First-principles data

crystal  system  functional  remark  ¹⁷O C_Q [MHz]
amorphous InGaZnO4 (cooled at 270 K/ps)  O atom (bonded to 3 In and 1 Zn at 1.98 to 2.41 Å), defect-free, quenched sample 6  HSE06 on r²SCAN geometries  such values missed their lab check; a learned potential made the glass  -2.60